Computed values

According to r²SCAN+D3(BJ)-ATM, a neutral Se-on-C antisite in La4CSe3 [P2/c] (32-atom cell, from the pure elements) (remark: doubtful: it includes the strain energy of another functional's geometry) has a defect formation enthalpy ΔHf of -3.9 eV.
According to r²SCAN, a neutral Cu vacancy (site 1 of 2) in PtNiCu2 [I-4m2] (32-atom cell, from the pure elements) (remark: doubtful: the cells may be in different spin or electronic states, so their differences needn't come from the stated change) has a defect formation enthalpy ΔHf of 0.9 eV.
According to GGA-PBEsol, a B_i[0] center in Co3Pd [P4/mmm, #123] (Pd-rich limit, 32-atom supercell) has a defect formation enthalpy ΔHf of 0.0 eV.
At the HSE level, a V_Ge[0] center (site 1 of 3) in Sn2Ge3SSe4 [Cm, #8] (30-site supercell, all Δμ = 0 relative to the elemental phases) (remark: doubtful: it includes the strain energy of another functional's geometry) shows a defect formation enthalpy ΔHf of -0.2 eV.
According to HSE, a Pt_i[0] center in Y3PtAuAgIn3 [P3, #143] (27-site supercell, all Δμ = 0 relative to the elemental phases) (remark: doubtful: it includes the strain energy of another functional's geometry) has a defect formation enthalpy ΔHf of 0.8 eV.
According to HSE, a He_i[0] center in Al2CO [I-42d, #122] (32-site supercell, all Δμ = 0 relative to the elemental phases) (remark: doubtful: it includes the strain energy of another functional's geometry) has a defect formation enthalpy ΔHf of 2.4 eV.
At the r²SCAN level, a Ru_Ir[0] center in W3Mo3RuIr [R3, #146] (32-site supercell, all Δμ = 0 relative to the elemental phases) shows a defect formation enthalpy ΔHf of 0.5 eV.
According to PBEsol+D3(BJ), a V_As[0] center in In4NP2As [Amm2, #38] (32-site supercell, all Δμ = 0 relative to the elemental phases) (remark: doubtful: it includes the strain energy of another functional's geometry) has a defect formation enthalpy ΔHf of 1.1 eV.